First-principles data

Within rev-vdW-DF2, the reaction RuCl2(CO)3* + Si* → RuCl(CO)3* + SiCl* on Ru/Si-terminated CsCl-type RuSi(110) (remark: this method missed its lab check) is found to have a transition-state energy relative to the separately adsorbed reactants of 0.40 eV.
Erbium replacing zirconium in ordered Hf0.5Zr0.5O2 (#2) (chemically ordered alloy) was studied in r2SCAN with HSE06 band edges + a polaron self-interaction correction (remark: a charge may not be stable; the host's gap may be too narrow; the carriers probably lie mostly on the host's atoms; this method missed its lab check; 4f levels left out), where its (0/+1) CTL above the VBM equals 0.65 eV, its (0/+1) CTL below the CBM equals 4.72 eV, its (-1/0) CTL above the VBM equals 0.80 eV and its (-1/0) CTL below the CBM equals 4.58 eV.
Within DFT-r2SCAN, a Ga atom (bonded to 4 O; 2.84 Å from the defect) at an O vacancy (charge +2; the missing O was bonded to 1 In, 1 Ga and 1 Zn; nearest metals In at 2.2 Å, Zn at 2.3 Å, Ga at 2.8 Å, Zn at 3.1 Å and Zn at 3.4 Å) in amorphous In-Ga-Zn-O (In:Ga:Zn = 1:1:4) (remark: not checked against measurements; a learned potential made the glass; without the cell's charged background, about 0.2 eV higher per unit of positive charge; with the core hole its sign may differ) is found to have an initial-state Ga 1s core-level binding energy shift relative to the Ga average in the defect-free film of 0.19 eV and an initial-state gallium 1s core-electron binding energy minus that of the same atom without the defect of 0.27 eV.
Within r2SCAN on r2SCAN+rVV10 geometries, the reaction Si-H + H2O → Si-OH + H2 of one molecule with one Si-H bond in amorphous SiCN:H dielectric whose H atomic fraction is 21% (represented by Si46N32C26H28) (for the bond with the lowest-energy transition state found) (remark: barely checked against measurements; the glass is a bond-switching model; this glass's gap and easiest reactions may be those of defects; probably about 0.2 eV too low, to judge by coupled cluster on molecules) is found to have an E_act with respect to the molecule's most favorable state next to the bond of 1.47 eV.
An O atom (bonded to 1 In, 1 Ga and 2 Zn at 1.84 to 2.16 Å) in amorphous InGaZnO4 of low density (5.53 g/cm³) (defect-free, quenched sample 6) was studied in LAK on r2SCAN geometries (remark: such values missed their lab check; a learned potential made the glass), where its C_Q (e²qQ/h) of ¹⁷O equals -3.59 MHz.
Within HSE06 on r2SCAN geometries, the Ia-3 phase of In2O3 in which germanium substitutes for 6.25% of the indium atoms (1.9×10²¹ dopants per cm³) (neutral dopant in a periodic supercell, site coordinated by 6 O, undoped r2SCAN lattice parameters, site symmetry -3, without SOC) (remark: this method missed its lab check; another form is close in energy, and other methods may prefer it) is found to have a ΔEBM (pristine host, rigid-band model, equal electron density) of 1.735 eV, an optical effective mass of the undoped host in the rigid-band approximation at the same electron concentration of 0.440 m_e and an unscreened intraband plasma energy ħω_p of the dopant-free host with the Fermi level rigidly shifted to the same electron density of 2.45 eV.
Within DFT-r2SCAN, a Zn atom (with a share of the trapped electrons; neighbours O at 1.96, 1.99 and 2.30 Å; nearest metal Zn at 2.42 Å; 3.77 Å from the defect) at interstitial H (charge -1; as a hydroxyl; nearest metals Zn at 2.6 Å, In at 2.7 Å, In at 2.7 Å, In at 2.8 Å and Zn at 3.0 Å) in amorphous In-Ga-Zn-O (In:Ga:Zn = 2:1:2) (remark: such values missed their lab check; a learned potential made the glass; metals trap two of the electrons, and in HSE06 such forms are almost never as stable as charge +1; includes a lasting rearrangement of the glass) is found to have a ⁶⁷Zn quadrupole coupling C_Q (eQV_zz/h) of 28.3 MHz and an asymmetry parameter of the nuclear quadrupole interaction of 0.43.
Within LAK on r2SCAN geometries, an In atom (bonded to 5 O; 3.90 Å from the defect) at an O vacancy (charge 0; the missing O was bonded to 3 In and 1 Zn; nearest metals Zn at 1.9 Å, In at 2.0 Å, In at 2.1 Å, In at 2.3 Å and In at 3.7 Å) in amorphous In-Ga-Zn-O (In:Ga:Zn = 4:1:1) (remark: such values missed their lab check, which had only other elements; a learned potential made the glass; it may ionize in a larger cell) is found to have a C_Q(¹¹⁵In) of -210 MHz.
the surface reaction cyclo[CCHCHCHCH](ads) → cyclo[CCCHCHCH](ads) + H(ads) on Al3Sc(111) with mixed Al/Sc termination was studied in harmonic transition-state theory on rev-vdW-DF2 (remark: this method missed its lab check on barriers), where its log₁₀ of the forward rate constant kf (s⁻¹) at 200 °C equals 0.8, its log₁₀ of the forward rate constant kf (s⁻¹) at 300 °C equals 3.0, its log₁₀ of the forward rate constant kf (s⁻¹) at 400 °C equals 4.5 and its log10 of the reverse rate constant in s⁻¹ at 300 °C, per site at unit coverages equals 1.3.
O migration by the interstitial mechanism in TaN (P-6m2) (in the slowest direction, within the (001) plane) was studied in r2SCAN + harmonic transition-state theory (remark: not checked against measurements; a lower path may have been missed; most of the impurity would be trapped at vacancies, so a measured diffusivity would be lower), where its log₁₀[D(100 °C)/(m² s⁻¹)] equals -73.3, its log₁₀[D(400 °C)/(m² s⁻¹)] equals -43.1, its log₁₀[D(800 °C)/(m² s⁻¹)] equals -29.1, its diffusion activation energy Q (from the slope of the Arrhenius plot at 400 °C) equals 5.02 eV and its base-10 logarithm of the Arrhenius prefactor for diffusion in m²/s at 400 °C equals -5.6.
BaSnO3 in its perovskite form (film orientation: (001), biaxial strain: -3%, SG: I4/mcm, axes: pseudocubic, a ≤ b) was studied in DFT (LDA) (remark: the same calculation in PBEsol on the r2SCAN+rVV10 structure missed its lab check), where its optical relative permittivity parallel to a equals 4.64, its high-frequency dielectric constant along b equals 4.64 and its ε∞ along c equals 4.77.
Within scalar-relativistic PBE0, a two-atom system of uncharged H and Re in free space (lowest electronic state found, relative to the separated-atom limit) (remark: not checked against measurements; lacks spin-orbit coupling, which matters here) is found to have an energy relative to the separated atoms at R = 1 Å of 7.463 eV, an energy relative to the separated atoms at R = 1.1 Å of 3.377 eV, an energy relative to the separated atoms at R = 1.2 Å of 0.822 eV, an energy relative to the separated atoms at R = 1.3 Å of -0.732 eV and an energy relative to the separated atoms at R = 1.4 Å of -1.623 eV.
Within r2SCAN ΔSCF on r2SCAN+rVV10 geometries, a C atom (bonded to H, N and 2 C; C-N 1.45 Å, C-C 1.52 to 1.53 Å) of gaseous N,N'-diisopropylacetamidine (HiPr-amd) (isolated molecule) is found to have a C 1s binding energy (referenced to the vacuum level, calibrated to one measured line) of 290.78 eV, a C 1s chemical shift referenced to the carbon atom bonded to 4 H in the free CH4 molecule of -0.06 eV, a C 1s CLS in the initial-state approximation, relative to C bonded to 4 H in an isolated CH4 molecule of 1.05 eV and a final-state term of ΔBE(C 1s) vs. gas-phase CH4 (reference C bonded to 4 H) of -1.11 eV.
Within rev-vdW-DF2//r2SCAN+rVV10, trichloro(propyl)silane adsorbed on Ru(0001) (clean surface) (surface cell area 1.01 nm²) (remark: this method missed its lab check on desorption) is found to have a molecular ΔE_ads (negative for binding) of -0.83 eV.
Within ωB97M-V//r2SCAN+rVV10, the reaction Hf(OCH3)* + 3 F* → Hf vacancy + HfF3(OCH3)(g) at a top Hf atom (originally bonded to 6 F) on (100) HfF4 surface (1.52 nm² supercell) (remark: not checked against measurements) is found to have a desorption energy of the etching product of 4.08 eV.
Within DFT-r2SCAN, ruthenium aluminide (#221) (under uniaxial compression along [100], all other stress components relaxed) (remark: the structure may change to another form before the highest stress; past the first instability in r2SCAN) is found to have a Ru–Ru distance for the most elongated neighbor pair under 30% compressive strain of 3.561 Å.